rev-vdW-DF2 predicts that H loss from adsorbed Mo(NH₂)Cl₄ to give Mo(NH)Cl₄* and H* on β-Mo₂N(001) with Mo/N termination has a N-H distance in the transition state (breaking bond) of 1.38 Å, a magnitude of the transition state's imaginary frequency (rigid slab) of 1285 cm-1, a net Bader charge on the adsorbate in the transition state of -1.41 e and a zero-point correction to the forward barrier of -0.20 eV.
rev-vdW-DF2 predicts that the decomposition of chemisorbed or physisorbed Ti(NH₃)F₄ to surface-bound Ti(NH₂)F₄ and H on N/Ti-terminated TiN(100) has a N-H distance in the transition state (breaking bond) of 1.40 Å, a magnitude of the transition state's imaginary frequency (rigid slab) of 1438 cm-1, a net Bader charge on the adsorbate in the transition state of -0.72 e and a zero-point correction to the forward barrier of -0.14 eV.
rev-vdW-DF2 gives the elementary step Ta(CH₃)(NH)Cl₂* → Ta(CH₃)NCl₂* + H* on the N-terminated (10-11) surface of ε-phase TaN (remark: the barrier may be far too high, as the path may not begin at the reactant's lowest pose) a N-H distance in the transition state (breaking bond) of 1.33 Å, a magnitude of the transition state's imaginary frequency (rigid slab) of 1294 cm-1, a net Bader charge on the adsorbate in the transition state of -0.97 e and a zero-point correction to the forward barrier of -0.22 eV.
rev-vdW-DF2 predicts that the splitting of surface-bound N₂H₄ into surface-bound NH₂NH and H on the molybdenum (110) surface already carrying 1.7 cyclopentadienyl ligands per square nanometer (1.75 nm² cell) has a N-H distance in the transition state (breaking bond) of 1.30 Å, a magnitude of the transition state's imaginary frequency (rigid slab) of 1176 cm-1, a net Bader charge on the adsorbate in the transition state of -0.35 e and a zero-point correction to the forward barrier of -0.17 eV.